Simulation summary

| crystal | space group | system | method | remark | result |
|---|---|---|---|---|---|
| rhombohedral barium bismuth oxide | - | mobile electrons | r2SCAN with spin–orbit coupling | The undoped crystal's own electrons and holes change the coefficient by 10 μV/K or more up to 10¹⁸ per cm³ at 300 K, up to 10¹⁹ at 600 K and up to 10²⁰ at 900 K, and the second set's often at heavier doping and lower temperature too. Those values hang on the gap, and on giving electrons and holes the same relaxation time. r2SCAN usually makes a gap too narrow. HSE06 gives these bands a gap of 0.67 eV | thermopower at 600 K for a doping level of 1e+18 cm⁻³ -103 uV/K; thermopower at 600 K for a doping level of 1e+19 cm⁻³ -202 uV/K; thermopower at 600 K for a doping level of 1e+20 cm⁻³ -144 uV/K; thermopower at 600 K for a doping level of 1e+21 cm⁻³ -47 uV/K |
| LiCaSb | Pnma | - | r2SCAN with spin–orbit coupling | The undoped crystal's own electrons and holes change the coefficient by 10 μV/K or more up to 10¹⁸ per cm³ at 900 K, and the second set's often at heavier doping and lower temperature too. Those values hang on the gap, and on giving electrons and holes the same relaxation time. r2SCAN usually makes a gap too narrow. HSE06 gives these bands a gap of 1.06 eV | equilibrium electron-hole pair density of the undoped crystal at 600 K 8.8e+15 cm^-3; equilibrium electron-hole pair density of the undoped crystal at 900 K 3.1e+17 cm^-3 |
| GdTaO4 | P2/c | - | r²SCAN | - | specific heat capacity at constant volume c_V (T = 298 K) 0.285 J g⁻¹ K⁻¹ |
| barium manganese bismuth oxide (Ba2Mn2Bi2O) | P63/mmc | - | r2SCAN+rVV10 | - | axial strain ε_a (%) at a volume strain of 1% 0.28; percent change in lattice parameter c per 1% change in volume 0.43 |